## Y₀.₅Zr₀.₅O₁.₅N₀.₁₇ on top of 4H-SiC
r2SCAN with hybrid band edges results
remark: a learned potential made the glass; this method failed a lab check: barrier for electrons
electron barrier: -0.0560 eV

## Tb/BP(110) stack
r2SCAN with HSE06 band edges results
remark: this method failed a lab check: a barrier's change between two contacts on one III–V crystal; this method failed a lab check: a barrier's change between two nitrides or other such compounds on Si or Ge; 4f levels left out
electron barrier: 1.45 eV
hole barrier: 0.495 eV

## Cmcm Y3Ge4(001) on R-3m NaInSe2(01-12)
r2SCAN+rVV10 with HSE06 band edges results
remark: this method failed a lab check: a barrier's change between two metals on one substrate
electron barrier: 0.218 eV
hole barrier: 1.56 eV

## hexagonal NbN(101̄0) contact on InSe(0001) [P6̄m2]
r2SCAN+rVV10 with HSE06 band edges results
remark: this method failed a lab check: a barrier's change between two metals on one substrate
electron barrier: 0.989 eV
hole barrier: 0.112 eV

## polar orthorhombic hafnia-type HfO₂(100) covered by Rh(001)
r2SCAN+rVV10 with HSE06 band edges results
electron barrier: 2.49 eV

## TiSi₂(111) [Fddd] contact on hexagonal Si₃N₄(101̄0), fit 2
r2SCAN+rVV10 with HSE06 band edges results
remark: this method failed a lab check: a barrier's change between two metals on one substrate
electron barrier: 3.32 eV
hole barrier: 2.47 eV

## orthorhombic Ir₂Si(100) contact on orthorhombic In₄Se₃(100)
r2SCAN+rVV10 with HSE06 band edges results
remark: this method failed a lab check: a barrier's change between two metals on one substrate
electron barrier: -0.193 eV
hole barrier: 0.816 eV

## fcc Al(110) contact on hexagonal Si₃N₄(101̄0), fit 3
r2SCAN+rVV10 with HSE06 band edges results
remark: this method failed a lab check: a barrier's change between two metals on one substrate
electron barrier: 2.65 eV
hole barrier: 3.14 eV

## hexagonal C(0001) contact on rhombohedral Al₂O₃(0001)
r2SCAN+rVV10 with HSE06 band edges results
remark: this method failed a lab check: a barrier's change between two metals on one substrate
electron barrier: 5.44 eV
hole barrier: 2.76 eV
measured: the interface of C with Al2O3: valence band offset 3.9 eV (in size, film, 150 C ALD Al2O3 on NO2-adsorbed hydrogen-terminated diamond, XPS); the interface of C with Al2O3 (amorphous): conduction band offset 1.78 eV (C's edge is the higher, from valence offset and gaps; ALD film on H-terminated diamond, XPS)

## Pm-3m Ni3Ge(110) on Pm-3m RbMnF3(110)
r2SCAN+rVV10 with HSE06 band edges results
remark: this method failed a lab check: a barrier's change between two metals on one substrate
electron barrier: 2.85 eV
hole barrier: 2.63 eV

## hexagonal WN(0001) contact on orthorhombic antiperovskite Sr₃SiO(010)
r2SCAN+rVV10 with HSE06 band edges results
remark: this method failed a lab check: a barrier's change between two metals on one substrate
electron barrier: 0.926 eV
hole barrier: -0.243 eV

## hexagonal YGa₂(112̄0) contact on tetragonal Ba₂SnO₄(001)
r2SCAN+rVV10 with HSE06 band edges results
remark: this method failed a lab check: a barrier's change between two metals on one substrate
electron barrier: 1.27 eV
hole barrier: 3.15 eV

## hexagonal Cr₂AlC(0001) contact on cubic LaN(100)
r2SCAN+rVV10 with HSE06 band edges results
remark: this method failed a lab check: a barrier's change between two metals on one substrate
electron barrier: -0.590 eV
hole barrier: 1.23 eV

## L10 MnPt(110) contact on monoclinic Bi₂Se₃O₁₀(100)
r2SCAN+rVV10 with HSE06 band edges results
remark: this method failed a lab check: a barrier's change between two metals on one substrate
electron barrier: 2.73 eV
hole barrier: 1.96 eV

## corundum-type In₂O₃(0001) covered by Ni(001)
r2SCAN+rVV10 with HSE06 band edges results
electron barrier: -0.545 eV

## trigonal PtSe₂(0001) contact on hexagonal AgCoO₂(0001)
r2SCAN+rVV10 with HSE06 band edges results
remark: this method failed a lab check: a barrier's change between two metals on one substrate
electron barrier: 1.50 eV
hole barrier: 1.29 eV